Simulation summary

Calculations on Mg2BeCd3Te6 (space group P3m1) with r2SCANh yield a calculated band gap of 2.13 eV. With DFT-PBEsol, we obtain for Fr2NiF6 (space group Fm-3m) (+1.5% biaxial strain in the (001) plane, other dimensions held) a calculated band gap of 1.60 eV. Calculations on Ni2Se (space group Cmcm) (+1% uniaxial strain along [001]) with DFT (LDA) yield a calculated band gap of 0.00 eV. Calculations on MnSO4 (space group Cmcm) (+3% shear strain between [010] and [100]) with mBJ yield a calculated band gap of 4.04 eV. Calculations on B3 BeSe (-3% biaxial strain in the (111) plane) with WC yield a calculated band gap of 2.18 eV. Measurements on unstrained BeSe (F-43m) find a band gap of 4.2 eV. Calculations on LiHg2TlTe4 (space group Fmm2) with DFT-PBEsol (remark: doubtful: the gap is so narrow that the bands may be crossed or inverted) yield a calculated band gap of 0.13 eV. With PBEsol+SOC, we obtain for Nb (space group Im-3m) (-3% uniaxial strain along [001]) a calculated band gap of 0.00 eV. Experiment gives unstrained Nb (Im-3m) a band gap of 0 eV (a metal, no gap). With DFT-HSE06, we obtain for NdCuGa3 (space group I4mm) a calculated band gap of 0.00 eV. Calculations on PtTa2Te6 (space group P-1) with r2SCAN+rVV10 yield a calculated band gap of 0.00 eV. Calculations on Nb6Pd7 (space group R-3m) with PBEsol+DMFT yield a calculated band gap of 0.00 eV. Calculations on Rb2InBiI6 (space group R3) with DFT-r2SCAN yield a calculated band gap of 1.22 eV. With DFT-HSE06, we obtain for NiPtGe2 (space group P2_1/m) (on the lattice of CoNiGe2) a calculated band gap of 0.00 eV.